Computed values

CaLaCuGe3 [Fmmm] | r2SCAN | compression modulus 73 GPa
La2AgGa3Al4 [P-4m2] | r2SCAN | L* 81 | a* (CIELAB colour) 0.00 | yellowness (b*) 2 | metric chroma C*ab 2
BaBiGaO4 [P21/m] | HSE06 | theoretical electronic band gap 4.12 eV
BaCoRuO5 [P-1] | r2SCAN+U | band gap pressure coefficient -1.8 meV/GPa | theoretical dE_g/d ln V 0.14 eV | theoretical direct band gap deformation potential ∂Eg,dir/∂ln V -0.62 eV | d ln M/d ln V 0.28 | bulk modulus under hydrostatic loading 76.5 GPa
PdAuGa4 [I41/amd] | r2SCAN | imaginary part of the dielectric constant due to interband transitions at 3 eV 15 | imaginary part of the dielectric constant due to interband transitions at 5 eV 3.7
Y2ScIn3 [P4/mmm] | r2SCAN | plasma frequency 3.29 eV | root mean square (RMS) electron velocity on the Fermi surface 4.41 ×10⁵ m/s | electrical resistivity times electron MFP 23.7 ×10⁻¹⁶ Ω m² | plasma frequency along the direction where it is lowest 2.52 eV | maximum Drude plasma frequency 3.62 eV | ρ × λ (best axis) 20.7 ×10⁻¹⁶ Ω m²
BaZrMoN4 [P21/m] | r2SCAN | elastic stiffness C11 197 GPa | elastic stiffness C12 32.3 GPa | elastic stiffness C13 46.9 GPa | elastic stiffness C22 114 GPa | elastic stiffness C23 39.4 GPa | elastic stiffness C33 167 GPa
CsICl6 [C2/c] | HSE06 | theoretical direct gap Eg^dir 3.13 eV | theoretical electronic band gap Eg with SOC included 2.65 eV | theoretical SOC-corrected minimum direct gap 2.79 eV
LaAgAl [P-62m] | r2SCAN | width of the hyperbolic region 0.00 eV | average interband contribution to Im(ε) in the 800–2500 nm range 39
Ca2AgSb2 [C2/m] | r2SCAN+rVV10 | Fermi-level density of states 0.084 per eV per atom
Ba3MoO6 [P21/c] | r2SCAN | electron density-of-states effective mass 1.2 mₑ | Nc at 300 K 3.2e+19 per cm³ | energy separation to the next conduction band 0.00 eV | mh* 4.9 mₑ | mdh* 9.8 mₑ | effective density of states for holes at T = 300 K 7.7e+20 per cm³
C19H16N2O2S [P-1] | HSE06 | theoretical direct gap Eg^dir 2.87 eV | theoretical electronic band gap Eg with SOC included 2.86 eV
PmTm3S6 [P21/m] | r2SCAN shifted to the HSE06 gap | long-wavelength limit of the optical refractive index n∞ 2.50 | high-frequency dielectric constant ε∞ 6.24 | real part of the complex refractive index at 589 nm 2.67 | optical birefringence (λ → ∞) 0.024 | birefringence (λ = 589 nm) 0.037 | optical absorption edge at 1 μm⁻¹ (direct transitions only) 2.47 eV
Ti3OCl7 [Cm] | r2SCAN+U+rVV10 | electron mass parallel to the b-axis 40 mₑ | effective electron mass along a* 46 mₑ
Sr2Au3In6 [P-62m] | r2SCAN | imaginary part of the dielectric constant due to interband transitions at 0.5 eV 63 | imaginary part of the dielectric constant due to interband transitions at 0.75 eV 72 | imaginary part of the dielectric constant due to interband transitions at 1 eV 51 | imaginary part of the dielectric constant due to interband transitions at 1.25 eV 35 | imaginary part of the dielectric constant due to interband transitions at 1.5 eV 20 | imaginary part of the dielectric constant due to interband transitions at 2 eV 19
LaSn2Sb2 [Cmcm] | r2SCAN+rVV10 | imaginary part of the dielectric constant due to interband transitions at 0.5 eV 90 | imaginary part of the dielectric constant due to interband transitions at 0.75 eV 49 | imaginary part of the dielectric constant due to interband transitions at 1 eV 33 | imaginary part of the dielectric constant due to interband transitions at 1.25 eV 34 | imaginary part of the dielectric constant due to interband transitions at 1.5 eV 32 | imaginary part of the dielectric constant due to interband transitions at 2 eV 25
BaBiPtO6 [P312] | r2SCAN | atomic volume 16.5 Å³/atom
Ag2MgGeS4 [Pmn21] | r2SCAN | elastic shear modulus 16.5 GPa | Young modulus 45.1 GPa | negative ratio of transverse to axial strain 0.37 | crystallographic density Dx 4.09 g cm⁻³ | bulk modulus under hydrostatic loading 57.7 GPa | universal anisotropy factor AU 0.33
LaPtIn4 [Cmcm] | r2SCAN | imaginary part of the dielectric constant due to interband transitions at 0.5 eV 69 | imaginary part of the dielectric constant due to interband transitions at 0.75 eV 51 | imaginary part of the dielectric constant due to interband transitions at 1 eV 39 | imaginary part of the dielectric constant due to interband transitions at 1.25 eV 37 | imaginary part of the dielectric constant due to interband transitions at 1.5 eV 30 | imaginary part of the dielectric constant due to interband transitions at 2 eV 22
Hf2Ni [I4/mcm] | r2SCAN | theoretical electronic band gap Eg with SOC included 0.00 eV; vs experiment: band gap = 0 eV (C16, a metal, no gap)
Co3InB [Pm-3m] | r2SCAN (remark: metallic, and in good metals electrons carry most of the heat) | bulk modulus divided by modulus of rigidity 1.88 | speed of longitudinal sound waves 5.97 km s⁻¹ | transverse wave speed cT 3.33 km s⁻¹ | average sound speed v_avg 3.71 km s⁻¹ | Debye temperature (ΘD) 489 K | minimum phonon thermal conductivity 1.4 W/m·K
CaLa3Y2Te6 [C2/m] | r2SCAN+rVV10 | number of 5d electrons per lanthanum atom in filled states 2.3 | number of 4f electrons per lanthanum atom in filled states 0.2 | EF-referenced center of mass of the occupied La 4f partial DOS -2.06 eV | number of 4d electrons per yttrium atom in filled states 2.2 | number of 5s electrons per tellurium atom in filled states 1.6 | EF-referenced center of mass of the occupied Te 5s partial DOS -12.49 eV
YNi4Au3O12 [Im-3] | r2SCAN | mean combined spin moment of each Ni atom and the polarization it induces 1 Bohr magnetons
Y2MgAu4Si3 [P-4m2] | r2SCAN | Fermi-level density of states 0.29 per eV per atom